First-principles data

Calculations on interstitial H in a non-crystalline In-Ga-Zn mixed oxide (In:Ga:Zn = 2:2:1 by moles of metal) (site average) with HSE06 (relaxed in HSE06) + transition-state theory with r2SCAN prefactors (remark: a learned potential made the glass; not checked against measurements; leaves out hops that are too fast for the theory, which lowers the mean) yield a log10 of the lowest-barrier hop's rate per second (charge +1, the proton moves to another O, at 250 °C) of 7.2 and a log10 of the lowest-barrier hop's rate per second (charge +1, the proton moves to another O, at 400 °C) of 8.5.